With transition-state theory on optB88-vdW//r2SCAN+rVV10, we obtain for the reaction SiMe3(NMe2) → C5H14NSi* + H* (by C-H scission, on the surface's metal atoms; SiMe3(NMe2) = (dimethylamino)trimethylsilane) on bare tetragonal W2N(001), of the β-Mo2N type (10 Pa gas pressure, 1.46 nm² cell) (remark: r2SCAN+rVV10 missed its lab check on sticking probabilities; a structure isn't fully relaxed; its electronic state is in doubt; the slab has a lower form) a lg(r_net / s⁻¹) per site, competing pathways excluded, T = 150 °C of 4.4, a lg(r_net / s⁻¹) per site, competing pathways excluded, T = 250 °C of 4.3, a lg(r_net / s⁻¹) per site, competing pathways excluded, T = 350 °C of 4.0 and a lg(r_net / s⁻¹) per site, competing pathways excluded, T = 450 °C of 3.2.